Formula	Case	Theory	Remark	Quadrupole coupling C_Q of ¹⁷O [MHz]	Field-gradient asymmetry η
amorphous InGaZnO4 generated with a cooling rate of 270 K/ps	O atom (bonded to 2 Ga and 1 Zn; to 1 In, 1 Ga and 1 Zn without the defect; 3.92 Å from the defect) at an O vacancy holding one H (charge +1; as H on metal; the missing O was bonded to 1 In, 1 Ga and 2 Zn; nearest metals Zn at 1.6 Å, In at 2.2 Å, Zn at 2.6 Å, Ga at 3.1 Å and In at 3.4 Å)	r2SCAN	such values missed their lab check; a learned potential made the glass; includes a lasting rearrangement of the glass	4.75	0.79